Simulation summary

[HSE06 hybrid DFT] N on O's site in amorphous In-Ga oxide (In:Ga = 3:1), at an O site originally bonded to Ga at 1.84 Å, Ga at 1.98 Å, In at 2.24 Å, In at 2.43 Å, Fermi level at the conduction band minimum, against ½N2 and ½O2 (remark: a learned potential made the glass; not checked against measurements, and a related check on crystals missed; a single hole may be bound too weakly; one site in one model): defect formation energy E^f[X^q] for q = 0 = 4.65 eV